{"compound": "monoclinic VTaC2", "space_group": "C2/m, #12", "system": "(100)-oriented surface, slab thickness = 19.4 Å", "method": "TM", "density of states within about 0.2 eV of the Fermi level [states/eV per atom]": 0.414}
{"compound": "rhombohedral BaTiH4", "space_group": "R-3m, #166", "method": "r2SCAN", "density of states within about 0.2 eV of the Fermi level [states/eV per atom]": 0.477}
{"compound": "orthorhombic Mg2ScSn3", "space_group": "Cmmm, #65", "system": "(010)-oriented surface, slab thickness = 21.4 Å", "method": "r2SCAN+D3(BJ)-ATM", "density of states within about 0.2 eV of the Fermi level [states/eV per atom]": 0.426}
{"compound": "Rh2In3", "system": "(0001)-oriented film, ca. 11 Å thick, outermost indium exchanged for cadmium", "method": "HSE06", "density of states within about 0.2 eV of the Fermi level [states/eV per atom]": 0.439}